CaB6 [Pm-3m], (110) slab, 8.8 Å thick layer
functional: PET-OMat-S+D3(BJ) (machine-learned potential)
surface formation energy: 3.18 J/m2

NbMoN2 [P-6m2], (11-20) slab, 7.2 Å thick layer
functional: PBEsol
electron work function: 4.29 eV

HfO2, thin film exposing the (100) face, thickness ≈ 8 Å, Se substituted for the outermost O
functional: optB88-vdW
IP: 5.79 eV

TaWN2 [Pmc21], (010) slab, 11.7 Å thick layer
functional: PBE
density of electronic states g(E) within roughly 0.2 eV on either side of the Fermi level: 0.377 states/eV per atom

Al2CS [R3m], (11-20) slab, 5.1 Å thick layer
functional: PBE
density of electronic states g(E) within roughly 0.2 eV on either side of the Fermi level: 0.241 states/eV per atom

ScAl3O6 [R3]
functional: r²SCAN0
calculated VBM–CBM gap: 8.38 eV

PdZnAl4 [I422]
functional: PBE
unit-cell parameter a: 6.237 Å
c: 5.021 Å
ρ: 4.756 g/cm³
mean nearest-neighbor separation: 2.622 Å
min. internuclear distance: 2.510 Å

TiZrSnSiO8 [P-1]
functional: PBE
enthalpy of formation: -2.57 eV atom⁻¹